formula, space group, case, experimental value, method, remark, result
Ca2SiS4, P21, -, -, DFT-r2SCAN, -, net spin moment 0.00 Bohr magnetons per atom
trigonal Bi2MgO6, P-31m, -, -, r²SCAN+rVV10, -, mean atomic volume 13.7 Å³/atom
MoHg7As7P6, R3, -, -, r²SCAN+rVV10, -, shear elastic modulus 13 GPa; Young modulus 34 GPa
monoclinic TlSrVO5, C2/c, -, -, DFT-r2SCAN, -, incompressibility 83 GPa
MgHf7S12, C2/m, no spin, -, DFT-r2SCAN, -, mean atomic volume 20.2 Å³/atom
(010)-oriented monoclinic Na4MgAl2GeO8 surface, Pc, -, -, DFT-r2SCAN, -, ionization potential (IP) 5.45 eV
tetragonal RbAg2TaTe4, I-42m, -, -, r²SCAN+rVV10, -, crystal density 6.00 g cm⁻³; decomposition energy ΔE_d (compound minus competing phases) 145 meV per atom; E_coh per atom 3.50 eV/atom
ilmenite-type ZnTiO3, -, -, "band gap 3.1 eV, density 5.16 g/cm³", r²SCANh, -, "theoretical smallest direct band-gap energy E_g,dir 4.48 eV; crystal density 5.23 g cm⁻³; decomposition energy ΔE_d (compound minus competing phases) 9 meV per atom"
rhombohedral KThPt4, R-3m, -, -, DFT-r2SCAN, -, net spin moment 0.00 Bohr magnetons per atom
PtN2, Pa-3, (320) surface, -, DFT-r2SCAN, may be polar, surface energy per unit area 2.68 J/m²
(11-21)-oriented hexagonal Mg2CuZn3 surface, P6_3/mmc, -, -, DFT-r2SCAN, -, surface energy per unit area 1.28 J/m²
cubic HgPo, F-43m, -, "HgPo (halite type, Fm-3m): density 11.1 g/cm³", r²SCAN+rVV10, -, crystal density 8.95 g cm⁻³; decomposition energy ΔE_d (compound minus competing phases) 25 meV per atom; E_coh per atom 1.62 eV/atom; Fermi-level density of states 0.02 per eV per atom
BaTcO3, P63/mmc, -, -, DFT-r2SCAN, -, crystal density 6.80 g cm⁻³; decomposition energy ΔE_d (compound minus competing phases) 9 meV per atom; E_coh per atom 5.76 eV/atom
monoclinic LuTiO3, Cc, -, -, DFT-r2SCAN, -, crystal density 7.42 g cm⁻³; decomposition energy ΔE_d (compound minus competing phases) 3 meV per atom; E_coh per atom 7.02 eV/atom
(011)-oriented triclinic Cs2Mo2O7 surface, P-1, -, -, DFT-r2SCAN, -, surface energy per unit area 0.19 J/m²
(150)-oriented orthorhombic Pt3BiSb2 surface, Cmcm, -, -, DFT-PBEsol, -, surface energy per unit area 0.77 J/m²
orthorhombic In2GaO4(OH), Pmn2_1, -, -, DFT-r2SCAN, -, E_form -1.76 eV/atom
(0001)-oriented trigonal CaY3BiSi3O13 surface, P-3, -, -, DFT-r2SCAN, -, E_vac − E_VBM (semilocal DFT) 5.96 eV; electron affinity E_ea calculated with a semilocal XC functional 1.33 eV
cubic Ti5Os8Ge3, Pm-3m, -, -, DFT-r2SCAN, -, crystal density 14.43 g cm⁻³; decomposition energy ΔE_d (compound minus competing phases) -5 meV per atom; E_coh per atom 6.78 eV/atom
cubic Sc3AsS3, I4_132, -, -, r²SCAN+rVV10, -, theoretical band-gap energy 0.33 eV
cubic Ba2CaTeO6, Fm-3m, -, -, DFT-r2SCAN, -, decomposition energy ΔE_d (compound minus competing phases) -93 meV per atom
monoclinic NaBiS2, C2/c, -, -, r²SCANh, -, net spin moment 0.00 Bohr magnetons per atom
orthorhombic SiS2, Ibam, (100) surface, -, DFT-r2SCAN, -, surface energy per unit area 0.03 J/m²
orthorhombic Ba6SrCuSn8O24, Amm2, -, -, DFT-PBEsol, -, mean atomic volume 13.9 Å³/atom